Computed values

AcZn2PN4 [I-42m] by r²SCAN => m_h* (ab plane) 0.80 m₀, hole effective mass along c 0.87 m₀
Ag3AmF7 [Cm] by r²SCAN => m*_h,b 5.7 m₀, hole eff. mass (16° from c) 6.8 m₀, hole effective mass at 16° from the normal to the bc plane 19 m₀
K2SrCdP2 [Pmc21] by r2SCAN+rVV10 => effective mass of holes in the a direction 0.74 m₀, hole effective mass along c 0.98 m₀, m*_h,b 31 m₀
Ag5ScF8 [I-4] by r²SCAN => m_h* (ab plane) 3.2 m₀